Simulation summary

HfN3Ta (space group Pnma) (start: HSE06) was studied in GW (G0W0@HSE06), where its theoretical bandgap equals 0.62 eV.

Within DFT-r2SCAN, GdNi3 (space group R-3m) is found to have a largest local moment of 7.14 Bohr magnetons, a magnetic polarization J of 1.34 T and an abs(P(EF)) of 37 %. Measurements on it find a saturation moment per atom of 1.64 μB (probably not fully saturated).

O19Sc2Zr8 (space group P-4m2) was studied in DFT-r2SCAN, where its ρ_calc equals 5.66 g/cm3, its E_hull (compound itself excluded from the hull) equals 77 meV atom⁻¹ and its cohesive energy (E_coh) equals 7.39 eV per atom.

Within r²SCAN+rVV10, CuGaSSe (space group I212121) is found to have an electron effective mass m* of 0.14 m_e.

the BeTe2Zn(210) surface (space group P-4m2) was studied in DFT-r2SCAN, where its surface energy σ equals 0.52 J m-2.

Within r²SCAN+rVV10, InMo3S3 (space group P63/m) is found to have a volume per atom of 20.0 Å³/atom.

The (1-10) surface of Li3Cu8 (space group P-1) was studied in DFT-r2SCAN (remark: on (1−10), O next to Li, H to Cu and Li), where its kinetic barrier to dissociation of surface-bound H2O with the r2SCAN meta-GGA equals 0.36 eV and its transition-state (TS) energy for H2O splitting at the r2SCAN level equals -0.674 eV.

AuCu3-type YIn3 (space group Pm-3m) was studied in DFT-r2SCAN, where its bulk modulus B equals 61 GPa.

La3SbSe6 (space group Cmc21) was studied in r²SCAN+rVV10, where its magnetic moment per atom equals 0.00 Bohr magnetons per atom.

AlGeNi6 (space group Fm-3m) was studied in DFT-r2SCAN, where its E_f equals -0.33 eV per atom.

Bi2Sr2Te5 (space group P-3m1) was studied in DFT-r2SCAN, where its splitting between the spin-up and spin-down conduction band minima equals 0.00 eV, its energy separation to the next conduction band at the CBM equals 0.40 eV, its smallest separation ΔE_min to the next band for near-edge hole states equals 0.68 eV, its smallest principal effective mass of holes equals 0.39 m_e, its effective hole mass mh* along the direction of largest mass equals 8.43 m_e and its energy separation between the VBM and the opposite-spin valence band edge equals 0.00 eV.

Within DFT-r2SCAN, the Co3ScSi2(11-21) surface (space group P6/mmm) (nonmagnetic calculation) is found to have a surface energy σ of 2.28 J m-2.

Within r²SCAN+rVV10, As3Ba3Pd2 (space group Cmcm) is found to have a ρ_calc of 6.52 g/cm3, an E_hull (compound itself excluded from the hull) of 28 meV atom⁻¹, a cohesive energy (E_coh) of 4.20 eV per atom and a DOS at EF of 0.27 per eV per atom.

Within DFT-PBEsol, the (331) surface of Zr4Pd2O (space group Fd-3m) is found to have a surface energy σ of 1.94 J m-2.

The (010) surface of ZrCuSn (space group Pnma) was studied in DFT-r2SCAN, where its surface energy σ equals 1.53 J m-2.

Within HSE06 with spin-orbit coupling, CaO24Pb7Ti4Zr4 (space group Fmm2) is found to have a HSE06 band-gap energy (SOC included) of 3.30 eV, a valence-band-edge spin splitting calculated with HSE06 of 9 meV, a coefficient of the k-linear term in the valence-band-edge spin splitting calculated with HSE06 of 0.29 eV Å, a proportion of Rashba-type spin texture at the VB edge calculated with HSE06 of 100 %, a single-axis spin fraction at the valence band edge in HSE06 of 50 % and an overall proportion of VBM spin polarization along one axis from HSE06 of 50 %.

the Pt2Sn3(10-10) surface (space group P63/mmc) was studied in DFT-r2SCAN, where its r2SCAN-calculated adsorption energy E_ads for CO equals -0.91 eV.

BaCaSi (space group Pnma) was studied in DFT-r2SCAN, where its hydrogenic donor binding energy equals 5.4 meV, its hydrogenic donor radius equals 44.4 Å and its effective static dielectric constant seen by a point charge equals 29.9.

magnesium selenate (MgSeO4) (space group Cmcm) was studied in DFT-r2SCAN, where its energy separation to the next conduction band at the CBM equals 1.20 eV, its smallest separation ΔE_min to the next band for near-edge hole states equals 0.11 eV, its smallest principal effective mass of holes equals 1.10 m_e, its effective hole mass mh* along the direction of largest mass equals 11.54 m_e, its energy separation between the VBM and the opposite-spin valence band edge equals 0.00 eV and its splitting between the top two valence bands at the VBM equals 0.65 eV.

Within r²SCAN+rVV10, Sc6Sn2O (space group Fm-3m) is found to have a volume per atom of 19.8 Å³/atom.

The (10-10) surface of Zr2InN (space group P63/mmc) was studied in RPBE (remark: on (10−10), next to In and Zr), where its dissociative chemisorption energy of N2 with fragments on neighbouring sites at the RPBE level equals -0.47 eV.

Ca3Cu4 (space group Cmcm) was studied in DFT-r2SCAN, where its E_f equals -0.10 eV per atom.

A neutral Zn vacancy in TbAu6Zn6 (space group Immm) was studied in DFT-r2SCAN (remark: 4f moments left out), where its ΔM_tot per vacancy equals 0.00 Bohr magnetons.

AgO8V3 (space group P21/m) was studied in DFT-HSE06, where its theoretical bandgap equals 2.54 eV.